DFT results

According to r2SCAN+rVV10, Rb<sub>2</sub>InGe<sub>4</sub>As<sub>7</sub> (space group Cm, monoclinic) (without spin polarization) has a density of 4.74 g/cm³ and a cohesive energy of 3.29 eV/atom. As measured, MnSc2S4 (Fd-3m) has a density of 3.03 g/cm³ (spinel, X-ray density, X-ray diffraction). According to r2SCAN, thiospinel MnSc<sub>2</sub>S<sub>4</sub> has a density of 3.04 g/cm³, an energy above competing phases of -14 meV/atom and a cohesive energy of 5.20 eV/atom. According to r2SCAN+rVV10, BiSc3S6 (space group P21/m) has a density of 4.29 g/cm³, an energy above competing phases of 35 meV/atom and a cohesive energy of 5.09 eV/atom. Experimentally, CdSnP2 (I-42d) has a density of 4.85 g/cm³ (chalcopyrite, 298 K, X-ray). According to r2SCAN+rVV10, chalcopyrite cadmium tin diphosphide has a density of 4.83 g/cm³, an energy above competing phases of -31 meV/atom and a cohesive energy of 3.13 eV/atom.